compound & system & method & remark & thermodynamic transition level ε(+1/0) relative to the valence band maximum of amorphous ZrO₂ [eV] \\
\hline
V_O defect in the interface region of a-ZrO₂ on a-Al₂O₃ & 0.6 Å into the amorphous ZrO2 from interface 1 & r²SCAN & one site in one model; the glass itself may hold the carrier; the same calculation in HSE06 missed its lab check & 3.28 \\